First-principles data

Within GGA-PBEsol, 4H-Ag [P63/mmc] is found to have a density of electronic states g(E) within roughly 0.2 eV on either side of the Fermi level of 0.274 states/eV per atom and an average electron speed at the Fermi level of 13.48 10⁵ m/s.
Within rVV10, 1T-PdTe2 (under 1.5 GPa) is found to have a density of electronic states g(E) within roughly 0.2 eV on either side of the Fermi level of 0.518 states/eV per atom and an average electron speed at the Fermi level of 6.332 10⁵ m/s.
Within optB88-vdW, VTaAsP [Imm2, no. 44] is found to have a density of electronic states g(E) within roughly 0.2 eV on either side of the Fermi level of 0.354 states/eV per atom and an average electron speed at the Fermi level of 2.548 10⁵ m/s.
SbNbTe4 [P-6m2, no. 187] was studied in r²SCAN, where its density of electronic states g(E) within roughly 0.2 eV on either side of the Fermi level equals 0.828 states/eV per atom.
rock-salt InN [Fm-3m] was studied in PBE+D3(BJ), where its density of electronic states g(E) within roughly 0.2 eV on either side of the Fermi level equals 0.010 states/eV per atom, its Voigt–Reuss–Hill shear modulus equals 103.2 GPa, its isotropic Young's modulus in the Voigt–Reuss–Hill (VRH) scheme equals 257.7 GPa, its total energy per atom referenced to the wurtzite (B4) structure equals 153.8 meV per atom, its Voigt-Reuss-Hill Poisson ratio ν_VRH equals 0.248 and its isotropic aggregate V_P equals 6.059 km/s.
Within r²SCAN, La2AsO2 [I4/mmm] is found to have a density of electronic states g(E) within roughly 0.2 eV on either side of the Fermi level of 0.221 states/eV per atom.
Ti3SeS2 [P-6m2] (+1% uniaxial strain along [0001], other dimensions held) was studied in GGA-PBE (remark: doubtful), where its density of electronic states g(E) within roughly 0.2 eV on either side of the Fermi level equals 0.222 states/eV per atom.
Within GGA-PBEsol, InGa2NSb2 [P3m1, no. 156] is found to have a density of electronic states g(E) within roughly 0.2 eV on either side of the Fermi level of 0.284 states/eV per atom.
T′-CuLa2O4 (under 2 GPa) was studied in GGA-PBEsol (remark: doubtful), where its density of electronic states g(E) within roughly 0.2 eV on either side of the Fermi level equals 0.130 states/eV per atom.
Within GGA-PBEsol, CuTa2 [P4/mmm, no. 123] is found to have a density of electronic states g(E) within roughly 0.2 eV on either side of the Fermi level of 0.639 states/eV per atom and an average electron speed at the Fermi level of 4.401 10⁵ m/s.
Within r²SCAN, ScGaN2 [P4/mmm] (on the lattice of ScInN2) (remark: doubtful) is found to have a density of electronic states g(E) within roughly 0.2 eV on either side of the Fermi level of 0.045 states/eV per atom.
Within PW91, Na2ZnNbO4 [P-6m2] is found to have a density of electronic states g(E) within roughly 0.2 eV on either side of the Fermi level of 0.123 states/eV per atom.
Within GGA-PBE, ReCrBa2O6 [Fm-3m, no. 225] (remark: doubtful) is found to have a density of electronic states g(E) within roughly 0.2 eV on either side of the Fermi level of 0.294 states/eV per atom, a spin polarisation in the vicinity of the Fermi level of -99.13 % and a largest atomic spin magnetic moment of 2.085 μB.
Pd2CaGe2 [I4/mmm, no. 139] was studied in GGA-PBE, where its density of electronic states g(E) within roughly 0.2 eV on either side of the Fermi level equals 0.544 states/eV per atom, its direction-averaged ω_p equals 5.293 eV, its intraband plasma energy for polarisation parallel to the basal plane equals 5.103 eV, its free-carrier plasma energy in the c direction equals 5.654 eV, its ρ × λ (directional average) equals 11.24 10⁻¹⁶ Ω m² and its ab-plane ρ × λ equals 11.07 10⁻¹⁶ Ω m².
Within GGA-PBEsol, WVN2 [R-3m, no. 166] (under 5 GPa) (remark: doubtful) is found to have a density of electronic states g(E) within roughly 0.2 eV on either side of the Fermi level of 0.734 states/eV per atom and an average electron speed at the Fermi level of 3.850 10⁵ m/s.
Within vdW-DF-cx, Cu3Au-type Ni3Pt is found to have a density of electronic states g(E) within roughly 0.2 eV on either side of the Fermi level of 1.652 states/eV per atom, an average electron speed at the Fermi level of 2.539 10⁵ m/s, a spin polarisation in the vicinity of the Fermi level of -61.99 % and a largest atomic spin magnetic moment of 0.668 μB.